Simulation summary

We ran WC on the (001) surface of TlCdBr3 (Pnma) (7.6 Å film) and found that its ionization potential (IP) is 6.34 eV.
We ran DFT-r2SCAN on a (100)-oriented surface of BaMgO2 (P4/nmm, tetragonal) (slab thickness = 7.8 Å) and found that its ionization potential (IP) is 4.09 eV.